DFT results

Formula	Theory	Result
silicon contacted by amorphous Zr0.50Si0.50 (sample 2) with Sn in place of Si at site 1 of plane 4 (4 neighboring Si atoms)	PET-MAD (a learned potential, unrelaxed)	segregation energy E_seg from the bulk 0.149 eV
Mo Σ5(310) GB + O_i (site 1) + C_i (site 2) + C_Mo (tight site)	PET-MAD (a learned potential)	segregation energy per defect -1.09 eV; excess volume ΔV/A 1.23 Å
S for Si in the film (site 3, with 7 Ti and 2 Si as neighbours) at a contact of amorphous Ti0.50Si0.50 on Si, sample 5	PET-MAD (a learned potential, unrelaxed)	segregation energy E_seg from the bulk -1.41 eV
a Σ3(112) grain boundary in W with P in hole 1	LDA (CP2K, on a learned potential's structure)	RA 1.281 fΩ m²
(10-12) grain boundary in ruthenium with interstitial oxygen at both site 1 and site 2	PET-MAD (a learned potential)	segregation energy per defect -1.40 eV; EGB -1.88 J m-2; excess volume ΔV/A 1.22 Å
SnH(SiH3) insertion step at the H3Si–PH2 bond	OrbMol (a learned potential, on PBE0 structures)	entrance-channel well depth 77.34 kJ mol⁻¹; energy of the insertion transition state relative to the free reactants 39.86 kJ mol⁻¹; ΔE of reaction -106.25 kJ mol⁻¹
B hopping along O-Si⁴⁺-O at a Si(111)/SiO2 interface, model E (around 10: Si-O-Si 135° and 172°)	HSE06	formation energy referenced to the atom in crystalline Si 3.01 eV; final-state energy relative to the initial state of the hop -0.447 eV; migration barrier Em 0.803 eV
O* on strained Tc(0001) (ε = -3%)	HSE06 (VASP)	adsorption energy of oxygen at a coverage of 1/4 ML -3.45 eV; energy of adsorption of additional oxygen from 1/4 up to 1/2 monolayer coverage -3.20 eV; work function change at 1/4 ML 0.33 eV
lead diffusion via the Si¹⁺-O-Si⁴⁺ pathway in Si(110)/SiO2 interface model A (across path 15, ∠Si-O-Si = 143°) at a strain of -0.1%	PET-MAD (a learned potential)	formation energy referenced to the atom in crystalline Si 1.37 eV; final-state energy relative to the initial state of the hop 2.07 eV
As hopping along Si⁰-Sn(for Si²⁺)-O at a Si(001)/SiO2 interface, model A (entry 32: Si-Si 2.36 Å, Si-O-Si 142°)	PET-MAD (a learned potential)	final-state energy relative to the initial state of the hop 1.67 eV; migration barrier Em 2.38 eV
C hopping along O-Si⁴⁺-O at a Si(001)/SiO2 interface, model A (around 28: Si-O-Si 148° and 148°)	PET-MAD (a learned potential)	final-state energy relative to the initial state of the hop -0.419 eV; migration barrier Em 2.39 eV
O adsorbed on monolayer W on Rh/Os(0001)	PET-MAD (a learned potential)	adsorption energy of oxygen at a coverage of 1/4 ML -5.17 eV; energy of adsorption of additional oxygen from 1/4 up to 1/2 monolayer coverage -5.27 eV; E_ads(O) from 1/2 to 1 ML -4.71 eV; perpendicular O vibrational frequency at 1/4 ML 543 cm^-1
oxygen on a monolayer of V on Co on V(110) at -4.9% strain	PET-MAD (a learned potential)	adsorption energy of oxygen at a coverage of 1/4 ML -5.98 eV; energy of adsorption of additional oxygen from 1/4 up to 1/2 monolayer coverage -5.51 eV; E_ads(O) from 1/2 to 1 ML -4.03 eV; perpendicular O vibrational frequency at 1/4 ML 521 cm^-1
O* on strained Pd(111) (ε = +1%)	PET-MAD (a learned potential)	adsorption energy of oxygen at a coverage of 1/4 ML -2.30 eV; energy of adsorption of additional oxygen from 1/4 up to 1/2 monolayer coverage -1.67 eV; E_ads(O) from 1/2 to 1 ML -0.3 eV; perpendicular O vibrational frequency at 1/4 ML 455 cm^-1
Σ17(410) grain boundary in Cu with S at interstitial site 1 and O at the tight substitutional site	LDA (SIESTA, on a learned potential's structure, basis: double-ζ polarised)	RA 1.445 fΩ m²
P hopping along Si²⁺-O-Si⁴⁺ at a thick Si(001)/SiO2 interface, model D (across 20: Si-O-Si 148°) at +4.0% strain	PET-MAD (a learned potential)	formation energy referenced to the atom in crystalline Si 2.99 eV; final-state energy relative to the initial state of the hop 0.507 eV
Cs hop along O–Al–O (Al for Si⁴⁺, a-SiO2, model A, around site 79, θ(Si–O–Si) = 137°, 138°)	HSE06	formation energy referenced to the atom in crystalline Si -12.0 eV; final-state energy relative to the initial state of the hop 0.221 eV
oxygen on V(110) at +1% strain	BEEF-vdW (VASP, free layers: 2, layers: 4)	adsorption energy of oxygen at a coverage of 1/4 ML -4.93 eV; work function change at 1/4 ML -0.04 eV
B_Si in the film at the a-Ti0.50(Si,Ge)0.50/Si0.5Ge0.5 interface (sample 4, site 4, neighbors: 3 Ti, 2 Ge, 2 Si)	r2SCAN	extra volume due to the impurity atom -2.55 Å³; residual energy E_res after removing the dopant 0.00047 eV; absolute residual volume change after dopant removal 0.47 Å³
a Σ3(112) grain boundary in Mo with O in hole 2, in a 2-fold cell	PET-MAD (a learned potential)	segregation energy per defect -1.00 eV; EGB -0.0718 J m-2; excess volume ΔV/A 0.301 Å
a (11-22) grain boundary in Ru	PET-MAD (a learned potential)	EGB 0.535 J m-2; excess volume ΔV/A 0.143 Å
Sb-for-Si substitution in layer 1 of a-Ni0.50Si0.50/Si interface sample 4 (site 1, NN: 1 Ni + 3 Si)	a tunnelling model on r2SCAN (VASP, relaxed, k points: 4, spin orbit: False)	log base 10 of the area-specific contact resistance in Ω cm² -9.11
Ga hopping along O-Zr(for Si⁴⁺)-O at a Si(110)/SiO2 interface, model C (around 1: Si-O-Si 123° and 144°) with charge +1	PET-MAD (a learned potential)	final-state energy relative to the initial state of the hop -0.616 eV; migration barrier Em 0.0106 eV
adsorbed oxygen on a single-layer Tc skin on Ir(111)	HSE06 (our DFT code)	adsorption energy of oxygen at a coverage of 1/4 ML -3.63 eV; energy of adsorption of additional oxygen from 1/4 up to 1/2 monolayer coverage -3.35 eV; E_ads(O) from 1/2 to 1 ML -2.90 eV; work function change at 1/4 ML 0.24 eV